Computed values

crystal  system  functional  remark  result
the reaction Ru(C6H6)(tmm)* → Ru(CH2C(CH)CH2)(C6H6)* + H* on Ru(0001) precovered with 10.1 O per nm²  1.59 nm² cell, tmm: trimethylenemethane  rev-vdW-DF2  -  d(C–H) at the transition state for the bond being cleaved 1.61 Å; rigid-slab imaginary frequency at the first-order saddle point, given as a positive number 886 cm⁻¹; net atomic Bader charges summed over the adsorbate in the transition state 0.28 e; ZPE correction to the forward barrier -0.17 eV
dissociation of adsorbed CHC(O)CCHO into adsorbed CC(O)CCHO and H on Ir(100)  -  rev-vdW-DF2  -  d(C–H) at the transition state for the bond being cleaved 1.51 Å; rigid-slab imaginary frequency at the first-order saddle point, given as a positive number 868 cm⁻¹; net atomic Bader charges summed over the adsorbate in the transition state -0.90 e; ZPE correction to the forward barrier -0.16 eV
conversion of surface-bound cyclo[C(O)CCH2CHCHCHCHCH] to cyclo[C(O)CCH2CHCHCCHCH] by O adatoms, with OH* as co-product, on Rh(100)  -  rev-vdW-DF2  a lower path, on which other bonds change too, may exist  d(C–H) at the transition state for the bond being cleaved 1.61 Å; H-O separation at the saddle point for the nascent bond 1.12 Å; rigid-slab imaginary frequency at the first-order saddle point, given as a positive number 724 cm⁻¹; net atomic Bader charges summed over the adsorbate in the transition state -1.34 e; ZPE correction to the forward barrier -0.16 eV
decomposition of adsorbed cyclic CH2CH2CH2CH2CH2CH2CH2CH into adsorbed cyclic CH2CH2CH2CH2CH2CH2CHCH plus adsorbed H on θ-CuAl2(101) with Al/Cu termination  -  rev-vdW-DF2  -  d(C–H) at the transition state for the bond being cleaved 1.73 Å; rigid-slab imaginary frequency at the first-order saddle point, given as a positive number 727 cm⁻¹; net atomic Bader charges summed over the adsorbate in the transition state -0.77 e; ZPE correction to the forward barrier -0.18 eV
(CH3)3CNH2(a) → CH3C(CH2)(CH3)NH2(a) + H(a) on the Mo(110) surface with a preadsorbed iodine density of 5.3 atoms/nm²  1.12 nm² cell  rev-vdW-DF2  -  d(C–H) at the transition state for the bond being cleaved 1.60 Å; rigid-slab imaginary frequency at the first-order saddle point, given as a positive number 948 cm⁻¹; net atomic Bader charges summed over the adsorbate in the transition state -0.40 e; ZPE correction to the forward barrier -0.18 eV
CH2CCH2* → CH2CCH* + H* on the Al-terminated NiAl(100) surface  -  rev-vdW-DF2  -  d(C–H) at the transition state for the bond being cleaved 1.67 Å; rigid-slab imaginary frequency at the first-order saddle point, given as a positive number 926 cm⁻¹; net atomic Bader charges summed over the adsorbate in the transition state -2.36 e; ZPE correction to the forward barrier -0.16 eV